Computed values

| formula | system | theory | remark | shortest Pt–N bond length, q = +3 [Å] |
|---|---|---|---|---|
| cubic BN | Pt_i defect | HSE06 | this charge state isn't settled | 1.85 |